Formula & Space group & Functional & Remark & Formation enthalpy [eV per atom] \\
\hline
In$_6$Se & R$\bar{3}$m & DFT (LDA) & doubtful: it includes the strain energy of another functional's geometry & 0.06 \\
In2SbI & P-6m2 & DFT (LDA) & - & -0.13 \\
ZrTa2C3 & C2/c & MACE-MPA-0 (machine-learned potential) & - & -0.76 \\
TiNb$_2$Mo$_3$Co$_7$ & R3m & DFT (r2SCAN) & doubtful & -0.06 \\